NbCdBr4 (C2/m, #12) by vdW-DF-cx -> density of states within about 0.2 eV of the Fermi level 0.506 states/eV per atom
BaRuIrGe2 (I-4m2, #119) by r2SCAN-L -> volume 21.2 Å³/atom
Ru2O5 (C2/m, #12) by PET-OMat-S (machine-learned potential) -> volume 13.0 Å³/atom
RbKBi2F8 (C2/m) by r2SCAN (remark: doubtful) -> mean electron mass 1.31 m_e
K3TlIn2I6 (Cm) by WC -> mean electron mass 0.35 m_e
Ca2Rh3Sb (R-3m, #166) by HSE06 (remark: without LO-TO splitting) -> top optical phonon 270 cm-1
K2ClBr (P4/mmm, #123) by HSE06 -> volume 34.6 Å³/atom
L12 Mn3Ge, +2.4% uniaxial strain along [001] by PBEsol -> lowest optical phonon at the zone centre (negative if imaginary) 183.8 cm⁻¹
Cs2RbMg3H9 (R-3m, #166) by PET-OMAD-S+D3(BJ) (machine-learned potential) -> volume 14.7 Å³/atom
NbTaSi (I4/mmm, #139) by LDA -> density of states within about 0.4 eV of the Fermi level 0.569 states/eV per atom
MgRhAgGa (F-43m) by optB88-vdW -> lowest optical phonon at the zone centre (negative if imaginary) 107.3 cm⁻¹
GaAl2N3 (P6_3mc, #186) by PBEsol -> volume 10.8 Å³/atom
Sr4As2BrI (R-3m, #166) by SevenNet-0 (machine-learned potential) -> volume 35.0 Å³/atom
Ta3Nb2Au (P4/mmm, #123) by r2SCAN -> density of states within about 0.2 eV of the Fermi level 0.882 states/eV per atom, Drude plasma energy (mean over directions) 5.229 eV, Drude plasma energy (in the basal plane) 5.791 eV, Drude plasma energy (along c) 3.865 eV, resistivity times mean free path, ρλ (mean over directions) 9.102 10⁻¹⁶ Ω m², resistivity times mean free path, ρλ (in the basal plane) 7.644 10⁻¹⁶ Ω m²
SnNiSb (F-43m, #216) by r2SCAN -> density 7.919 g/cm³, mean distance to the nearest neighbour 2.731 Å, lattice constant a 6.307 Å, mean distance from the Sn site to its 4 nearest neighbours 2.731 Å
chalcopyrite magnesium silicon arsenide (I-42d, #122), -3% biaxial strain in the (110) plane by PET-OMat-S+D3(BJ) (machine-learned potential) -> mean lattice thermal conductivity at 300 K 7.120 W/(m K), lattice thermal conductivity across the c axis at 300 K 7.330 W/(m K), lattice thermal conductivity along the c axis at 300 K 6.701 W/(m K), mean lattice thermal conductivity at 300 K with a single isotope of each element 7.182 W/(m K)
V8SiGe3 (P422, #89) by MACE-MPA-0 (machine-learned potential) -> lowest optical phonon at the zone centre (negative if imaginary) 71.40 cm⁻¹
Co2HfGe2 (I4/mmm, #139) by r2SCAN -> lattice constant a 3.775 Å, lattice constant c 9.939 Å, density 10.36 g/cm³, mean distance to the nearest neighbour 2.410 Å
La2Al2Te (R-3m, #166) by r2SCAN -> energy of formation -1.10 eV/atom
In2GaAlAs2P2 (Cm, #8) by r2SCAN -> highest zone-centre vibration of the computed cell 399.4 cm⁻¹, energy of mixing from In2GaAlAs4 and In2GaAlP4 in the Cm structure 4.797 meV/atom
NaOsF6 (R-3m, #166) by r2SCAN -> net moment 0.38 μB/atom
TaW2NbP4 (P-6m2, #187) by PBEsol -> volume 14.8 Å³/atom
Au3Pd2In (P-6m2), on the lattice of Au3Ag2In by PBEsol -> phonon-limited resistivity at 300 K 8.4 μΩ cm
Mg6HgO7 (Immm, #71) by PBEsol -> calculated band gap 1.03 eV
Ag4H3F (I4/mmm, #139) by SevenNet-0 (machine-learned potential) (remark: doubtful: it relaxed to a cell whose proportions differ from the given one's by over 8%) -> energy of formation 0.06 eV/atom
CsClF6 (R-3m), -2% uniaxial strain along [11-20] by PET-MAD-S 1.6+D3(BJ) (machine-learned potential) -> volume 17.0 Å³/atom
NiAlSb (F-43m) by optPBE-vdW -> density of states within about 0.2 eV of the Fermi level 0.305 states/eV per atom, mean Fermi velocity 7.183 10⁵ m/s
Ca2ZnNi2 (Immm, #71), +1.6% biaxial strain in the (100) plane by PBEsol -> lowest optical phonon at the zone centre (negative if imaginary) 119.0 cm⁻¹
GaAl2BN4 (I-42m, #121), -2% biaxial strain in the (001) plane by PBEsol -> lowest optical phonon at the zone centre (negative if imaginary) 261.4 cm⁻¹, mean electronic relative permittivity 5.172, mean lattice thermal conductivity at 300 K 88.71 W/(m K), lattice thermal conductivity across the c axis at 300 K 93.85 W/(m K), lattice thermal conductivity along the c axis at 300 K 78.43 W/(m K), mean lattice thermal conductivity at 300 K with a single isotope of each element 93.30 W/(m K)
Sr2Sb2O7 (Imma), -2.4% biaxial strain in the (001) plane by MACE-MPA-0 (machine-learned potential) -> volume 13.6 Å³/atom
SrRh2B2N (I4/mmm, #139) by PBEsol -> density of states within about 0.2 eV of the Fermi level 0.261 states/eV per atom, shear modulus (Hill average) 75.78 GPa, Young's modulus (Hill average) 200.8 GPa, elastic constant C11 247.6 GPa, elastic constant C12 184.4 GPa, elastic constant C13 130.6 GPa
In3Ga2P3As2 (Imm2, #44) by PBEsol -> energy of formation -0.24 eV/atom